Computed values

r2SCAN meta-GGA predicts that grain boundary diffusion of C along the Σ7 (321)[1̄11] symmetric tilt boundary in fcc Ir (remark: this method missed its lab check) has a [1̄11] diffusion activation energy, migration plus any defect formation of 0.69 eV, a [14̄5] diffusion activation energy, migration plus any defect formation of 1.12 eV, an activation energy in the easiest direction minus the bulk value of -0.86 eV and a lowest grain-boundary diffusion activation energy relative to bulk, including the segregation energy of -2.30 eV.
transition-state theory on RPBE gives a single titanium adatom on cobalt (0001) subjected to 1.5% in-plane biaxial compression (remark: not checked against measurements; only a scale, as the barrier is under 3 kT) a single-path hopping rate in the most favourable direction at 400 °C of 1.4e+11 s⁻¹.
binary-encounter-Bethe (BEB) theory on G0W0 levels//ωB97X-D3(BJ) gives gaseous BMe2 (name: dimethylboron) (remark: not checked against measurements) an electron energy E_max at peak ionization cross section of 68 eV.
LAK on r2SCAN geometries gives an O atom (bonded to 4 In; 3.73 Å from the defect) at an O vacancy (charge +2; the missing O was bonded to 2 In, 1 Ga and 1 Zn; nearest metals In at 2.3 Å, In at 2.6 Å, Zn at 2.7 Å, Ga at 2.7 Å and In at 3.4 Å) in non-crystalline In–Ga–Zn oxide with [In]:[Ga]:[Zn] = 2:3:1 (remark: such values missed their lab check; a learned potential made the glass) a ¹⁷O QCC (C_Q) of -1.59 MHz.
DD-PBE0 predicts that interstitial O in amorphous In-Zn oxide (In:Zn = 1:2) (at a site where it rests at charge 0 as a peroxide ion, with O bonded to Zn at 1.97 Å, Zn at 2.08 Å, and O bonded to In at 2.13 Å, In at 2.23 Å, Zn at 2.42 Å) (remark: a learned potential made the glass; not checked against measurements, and a related check on crystals missed; a single hole may be bound too weakly; one site in one model; includes a lasting rearrangement of the glass) has a charge-state transition level (2-/1-) under the CBM of 1.23 eV and a charge-state transition level (2-/1-) referenced to the VBM of 1.50 eV.
harmonic transition-state theory on optB88-vdW//rev-vdW-DF2 predicts that the reaction Si₂H₆* → SiH₃SiH₂* + H* on Si-terminated CoSi₂(111) precovered with 1.8 PF₃ per nm² (1.12 nm² cell) (remark: the same calculation in rev-vdW-DF2 missed its lab check on clean surfaces' barriers; the barrier may be far too high, as the top wasn't joined to the reactant; any barrier to entering the layer is left out; no saddle, as the path falls straight to the products) has a log10 of the reactive sticking coefficient at 300 °C, neglecting site blocking by the layer of -2.5.
r2SCAN meta-GGA predicts that S bound to the Ti vacancy in TiSi₂ (Cmcm) (S next to 8 Si) has a minimum S-Si distance of 2.27 Å and an off-center displacement of S from the vacancy at the nearest ideal Ti site of 0.87 Å.
r2SCAN meta-GGA predicts that C at an interstitial site (Cᵢ) in ordered Mg₀.₂₅Zn₀.₇₅Se (P4̄3m) (an ordered alloy) (remark: the spin is unsure; a lower state may be missing) has a m_loc(C), q = -1, PAW-sphere projection of 0.31 μ_B.
HISS predicts that In on Al's site near the interface of amorphous Al2O3 on bixbyite In2O3(001) (1.4 Å into the amorphous Al2O3 from interface 1, at a site bonded to 4 O, Fermi level at the VBM of bixbyite In2O3, against tetragonal In and fcc Al) (remark: one site in one model; not converged with the cell's size; a hybrid's energy for a metal is a doubtful reference; not checked against measurements) has a defect formation energy E_f for q = 0 of 4.15 eV.
r2SCAN meta-GGA gives an O atom (bonded to 4 In; to 3 In, 1 Ga and 1 Zn without the defect; 1.73 Å from the defect) at an O vacancy (charge +2; the missing O was bonded to 4 In; nearest metals In at 2.2 Å, In at 2.4 Å, In at 2.5 Å, In at 2.8 Å and Zn at 3.3 Å) in non-crystalline In–Ga–Zn oxide with [In]:[Ga]:[Zn] = 3:1:1 (remark: such values missed their lab check; a learned potential made the glass; includes a lasting rearrangement of the glass; the sign means little, as η is near 1) a ¹⁷O QCC (C_Q) of 1.00 MHz and an EFG asymmetry parameter η of 0.93.
HISS predicts that W at an interstitial site (Wᵢ) in α-Al₂O₃ (net spin 1 μB at charge +5 and 0 μB at charge +4) (remark: one charge is never the lowest (negative U); the same atoms are lower as another defect; it has rearranged away from the named sites; a lower electronic state was found; an unsure charge correction; one vibration describes it poorly; such barriers missed their lab check, and real ones can be far lower) has a Marcus electron-capture barrier, q = +5 of 2.36 eV, a classical hole capture barrier at charge +4 from the configuration coordinate diagram of 0.55 eV and a Marcus barrier height for hole trapping at the defect with charge +4 of 0.32 eV.
DFT (PBEsol) gives tetragonal (P42/nmc) ZrO2 with Sn on 6.25% of the cation sites (clamped to the polar phase's (001) plane at -2% biaxial strain, in its own lowest orientation, one quasi-random Zr30Sn2O64 cell) (remark: the same calculation in r2SCAN+rVV10 missed its lab check) a one third of the trace of the static dielectric tensor at fixed strain of 58.2, a static relative permittivity perpendicular to the film (constant strain, fourfold axis normal to the film) of 24.9, a smallest principal component of the clamped static dielectric tensor of 24.2, a middle principal static relative permittivity at fixed strain of 66.9 and a highest principal static k value at fixed strain of 83.5.
ωB97X-D3(BJ) gives gaseous Zr(OMe)3(OSiMe3)⁺ (doublet, cation of: trimethoxo(trimethylsiloxo)zirconium) a ZPE of 6.503 eV.
r2SCAN+rVV10 gives one Ar atom in LaAlO₃ (amorphous) (at one cell's lowest site, centred 2.21 Å from the nearest atom of the undisturbed glass, closest contact Ar to O 2.76 Å) (remark: not checked against measurements; a learned potential made the glass; bonds of the glass change) a solution energy E_sol (gas-phase reference, negative = bound) of 1.11 eV and a zero-point vibrational energy (ZPVE) correction to the solution energy of 0.03 eV.
rev-vdW-DF2 gives the band of the antisymmetric C-H stretch of CH3 bonded to C (4 modes per cell) at the reacting site after the step Si-H* + Hf(MeCp)2Me(OMe) → Si-Hf(MeCp)2(OMe)* + CH4 on H–Si(100)(2×1) with one Si–H bond per dimer atom (1.2 nm² cell) (remark: the product may have lower forms) an average length of the stretching bonds of 1.102 Å.
RPBE on rescaled r2SCAN geometries gives Br bound to the Pt vacancy in Al₂Pt (Fm3̄m) (Br next to 8 Al) (remark: not checked against measurements; the lowest interstitial has a host atom off its site, which may take a high barrier to reach; in the undisturbed crystal it would dissolve less, bind to vacancies much more strongly and perhaps move faster) an interstitial Br–vacancy binding energy without zero-point correction (positive = attractive) of 2.27 eV and a Br–vacancy binding energy (relative to interstitial Br, positive for attraction, with r2SCAN ZPE correction) of 2.27 eV.